Crystal; Space group; Theory; ρ [g/cm³]; Average nearest-neighbor distance [Å]; Cell parameter a [Å]; Cell length b [Å]; Lattice constant c [Å]
BeSiCO; Amm2; PBEsol; 2.952; 1.744; 6.100; 6.025; 7.972